tetragonal Nb₅Mn₄Ru in P4/mmm by DFT-r2SCAN => atomic volume 14.5 Å^3/atom
monoclinic Ba₂MgB₂S₆ in C2/m by DFT-HSE06 => atomic volume 22.7 Å^3/atom
LaZnAl in Pnma by DFT-r2SCAN => atomic volume 23.0 Å^3/atom
cubic Ta₃In in Pm3̄n by vdW-DF3-opt2 => atomic volume 18.4 Å^3/atom
Ca3MgIn4 in P4/mmm by MACE-MPA-0 (machine-learned potential) => atomic volume 27.7 Å^3/atom
tetragonal ordered Sn₀.₅Ge₀.₅O₂ in I4₁md by r2SCAN+D3(BJ) => atomic volume 10.6 Å^3/atom
orthorhombic Lu₃NbO₇ in Cmcm by DFT-r2SCAN => atomic volume 12.6 Å^3/atom
TaNbW2Co6Ni6 in Imm2 by DFT-PBEsol => atomic volume 11.5 Å^3/atom